At the PBEsol level, a lone Ag ad-atom on Ru(0001) (remark: the same calculation in r2SCAN+rVV10 missed its lab check on metal adatoms) shows an adsorption energy from the free atom (negative if bound) of -2.955 eV.

According to ωB97M-V//r2SCAN+rVV10, the etch step (*O)2SiF(OH) + HF(g) + HF(g) → (*O)SiF2(OH) + *OH + HF(g) (HF breaking the Si-O back bond, with a second HF as the proton's relay) on a-SiO₂ surface, OH coverage 4.1 nm⁻² (one Si at the site coordinated before the step to F at 1.59 Å and O at 1.59, 1.61 and 1.63 Å, 1.45 nm² simulation cell) (remark: not checked against measurements; one patch of a glass that a learned potential made; one site of one small amorphous model; the reference surface relaxed to a lower form; the surface is metastable, as it has a lower form) has a co-adsorption energy of both molecules before reaction (negative if bound) of -1.11 eV, a reaction energy (from the separated reactants to the separated products) of -0.31 eV, a reaction energy (from the separated reactants to the separated products, at the best site found) of -0.69 eV and a reaction energy (from the separated reactants to the adsorbed products, before desorption) of -0.96 eV.

According to HSE06, the point defect Co(Al) in alpha-aluminium oxide (minimum-energy configuration at every charge state) (remark: the supercell may bias an open shell's anisotropy; not checked against measurements) has a lowest principal value of the elastic dipole (positive if it expands the crystal) (charge -1, Fermi level at the valence band top) of 2.9 eV, a middle principal value of the elastic dipole (positive if it expands the crystal) (charge -1, Fermi level at the valence band top) of 12.8 eV and a highest principal value of the elastic dipole (positive if it expands the crystal) (charge -1, Fermi level at the valence band top) of 12.8 eV.

According to HSE06, hydrogen interstitial in melt-quenched amorphous InGaZnO₄ (3 K/ps) (average of 3 sites where the hydroxyl oxygen has 1 In and 1 Ga neighbors) (remark: a learned potential made the glass; not checked against measurements) has a lowest single-hop barrier (charge +1, the proton moves to another O) of 0.60 eV.

At the r2SCAN+rVV10 level, the band of the Si-O stretch of OH bonded to Si (mixed with the motion of the slab's own bonds; bend of OH bonded to Si; the higher in wavenumber of 2 such; one mode per cell) at the reacting site after the step H2O(g) → OH* + H* (at the two atoms of one dimer (bare Si and bare Si)) on bare Si(001)-2×1 (cell area 2.4 nm²) (remark: the product may have lower forms) shows a harmonic wavenumber of 883 cm-1 and a harmonic wavenumber with D in place of H of 843 cm-1.

At the r2SCAN+rVV10 level, the reaction C2H4(g) → C2H4* (addition to dangling bonds; one C atom bonds to the bare site) at a bare Si atom at a step's edge on otherwise H-covered 4H-SiC(000-1) with bilayer steps (a neighbouring Si bears H, 2.62 nm² cell) shows a length of the new C-Si bond in the product of 1.94 Å.

At the rev-vdW-DF2 level, CH₂OH* dissociation to HCHO* + H* at the (110) surface of molybdenum shows a O-H distance in the transition state (breaking bond) of 1.30 Å, a magnitude of the transition state's imaginary frequency (rigid slab) of 1376 cm-1, a net Bader charge on the adsorbate in the transition state of -0.76 e and a zero-point correction to the forward barrier of -0.18 eV.

At the scalar-relativistic r2SCAN level, an isolated neutral Zn–Au atom pair (most stable electronic state found) shows a highest occupied orbital energy (0.8 Å apart) of -4.18 eV, a highest occupied orbital energy (0.9 Å apart) of -4.56 eV, a highest occupied orbital energy (1 Å apart) of -4.54 eV, a highest occupied orbital energy (1.1 Å apart) of -4.07 eV, a highest occupied orbital energy (1.2 Å apart) of -3.93 eV and a highest occupied orbital energy (1.3 Å apart) of -4.16 eV.

According to r²SCAN, D022 NbPd₃ (remark: not checked against measurements) has a squared Drude plasma energy (along a) of 24.1 eV² and a squared Drude plasma energy (along c) of 13.1 eV².

According to HSE06 ΔSCF on r2SCAN+rVV10 geometries, a C atom (in C9H24HfN3; bonded to 3 H and C; one of 3 alike) of the adsorbed product of the step O-H* + Hf(NEtMe)4 → O-Hf(NEtMe)3* + HNEtMe on hydroxylated m-HfO₂(001) slab with 7.6 bridge-bonded OH per nm² of surface (surface coverage 0.95 nm⁻²) (remark: not checked against measurements; the product may have lower forms) has a core-level C 1s binding-energy shift (relative to C bonded to 3 H and C in gaseous Hf(NEtMe)4) of -0.37 eV.

According to transition-state theory on optB88-vdW//r2SCAN+rVV10, MoCl5 adsorbed on a full inhibitor layer of HCOOH (bound by HCOOH + NH2* → CHO2* + NH3; 4.3 per nm²), less one molecule per cell, on amorphous Si3N4 with 4.3 NH2 and 4.3 NH per nm² (1.16 nm² cell, gas at 10 Pa) (remark: not checked against measurements; one patch of a glass that a learned potential made; the slab has a lower form; with estimated vibrations) has a log10 of the equilibrium fractional coverage by the intact molecule, ignoring reactions (400 °C) of -3.5.

According to optB88-vdW//rev-vdW-DF2, the reaction SiHBr* → SiH* + Br* on Si-terminated hexagonal MoSi2(10-11) (remark: not checked against measurements; the surface itself rearranges) has a reaction energy (each species adsorbed separately) of -0.47 eV.

At the PBE0-D3(BJ)//ωB97X-D3(BJ) level, the gas-phase dissociative electron attachment e⁻ + AsH2(OEt) → AsH2 + OEt⁻ (remark: not checked against measurements) shows a thermochemical threshold energy at 0 K of 1.19 eV.

At the r2SCAN-D4//ωB97X-D3(BJ) level, the gas-phase dissociative ionization e⁻ + Mg(OEt) → Mg + OEt⁺ (rearranged) + 2 e⁻ (remark: not checked against measurements) shows a thermochemical threshold energy at 0 K of 8.99 eV.

According to HSE06//r2SCAN+rVV10, initially bare Ge(100), with buckled dimers (p(2×2)), after adsorbing 9.4 H per nm² (1.28 nm² cell) (remark: a rebuilt layer, which a real surface needn't reach; r2SCAN+rVV10 missed its lab check on level shifts) has a highest occupied level of the slab (relative to vacuum) of -5.10 eV and a lowest unoccupied level of the slab (relative to vacuum) of -3.16 eV.

At the r²SCAN level, rhodium-vacancy-assisted migration of rhodium-site manganese in metallic rhodium [#225] (path: the lowest for long-range travel) shows a migration barrier of 1.79 eV.

At the rev-vdW-DF2//r2SCAN+rVV10 level, the reaction Si-H* + Ru(tmm)(CO)3 → Si-Ru(CO)3(tmm·H)* (Ru(tmm)(CO)3 = tricarbonyl(trimethylenemethane)ruthenium) on 2×1 reconstruction of the Si₀.₅Ge₀.₅ (100) surface terminated with one hydrogen per dimerized atom (1.22 nm² supercell) (remark: r2SCAN+rVV10 missed its lab check on barriers; from a constrained structure, not a true saddle; one random arrangement of the alloy) shows an activation barrier (from the adsorbed state) of 1.60 eV and a transition-state energy (relative to the separated reactants) of 1.21 eV.

At the HSE06 level, zirconium monophosphide [#225] (remark: not checked against measurements) shows a Fermi surface area summed over both spins of 32.1 Å⁻², a mean Fermi velocity of 9.83 ×10⁵ m/s and a density of states at the Fermi level of 0.397 states/(eV atom).

At the B3LYP-D4/C-PCM level, the second transition state in the aqueous cleavage of the Si-O bond of Si(OH)F2-OSiH3 (a cluster model of SiO2) by acid hydrolysis with H3O⁺ (3 further explicit waters, etchant at 1 mol/L, associative path; at this point: H transfer) shows a Si-O distance (bond to the leaving group) of 1.796 Å and a magnitude of the imaginary frequency of 492 cm-1.

At the r2SCAN on r2SCAN+rVV10 geometries level, a surface Cu atom (bonded to 9 Cu, and to B and Cl of the adsorbate; 0.1 Å above the adsorbate-free surface's top heavy atom; one of 3 alike) beside intact adsorbed BCl3 on bare Cu(111) (coverage 1.14 per nm²) shows a Bader charge of Cu (ground state) of 0.11 e and a Bader charge of Cu (with the core hole, counting its charge) of 0.62 e.

At the ωB97X-D3(BJ) level, gaseous Ga(allyl)Me2⁻ (doublet, anion of: (allyl)dimethylgallium) shows a Hirshfeld charge on the Ga atom of 0.07 e, a Hirshfeld charge on the allyl ligand of -0.42 e, a Hirshfeld charge on each methyl ligand of -0.33 e, a Hirshfeld spin population on the Ga atom of 0.71, a Hirshfeld spin population on the allyl ligand of 0.11 and a Hirshfeld spin population on each methyl ligand of 0.09.

According to harmonic transition-state theory on r2SCAN+rVV10//rev-vdW-DF2, Ir(PF₃)* → Ir* + PF₃* on the Ir(111) surface (remark: the same calculation in rev-vdW-DF2 missed its lab check on barriers) has a log10 of the forward rate constant in s⁻¹ (200 °C) of 6.7, a log10 of the forward rate constant in s⁻¹ (300 °C) of 7.7, a log10 of the forward rate constant in s⁻¹ (400 °C) of 8.4 and a log10 of the backward rate constant in s⁻¹ (300 °C, per site at unit coverages) of 6.9.

According to transition-state theory on r2SCAN+rVV10, the reaction [S]* + AlMe3 → Me* + [S]AlMe2* (AlMe3 = trimethylaluminium) at a full inhibitor layer of butanethiol (bound by BuSH → C4H9* + S* + ½ H2; 2.7 per nm²) on W (110), bare (in-plane cell area 1.48 nm², pressure of the gas 10 Pa) (remark: not checked against measurements; the product can fall back, so it assumes a further step that takes 1 s; with estimated vibrations) has a log10 of the net rate per site in s⁻¹, ignoring competing reactions (150 °C) of -17.5, a log10 of the net rate per site in s⁻¹, ignoring competing reactions (250 °C) of -17.0 and a log10 of the net rate per site in s⁻¹, ignoring competing reactions (350 °C) of -16.7.

At the ωB97M-V/C-PCM//B3LYP-D4 with no outer waters level, the ligand exchange [Zn(H₂O)₆]²⁺ + C₂H₄NO₂⁻ ⇄ [Zn(C₂H₄NO₂)(H₂O)₄]⁺ + 2 H₂O in aqueous medium (ligand, in any protonation state: glycinate) (remark: the same calculation in ωB97M-V/SMD missed its lab check) shows a log10 of the binding constant at 25 °C of 16.8.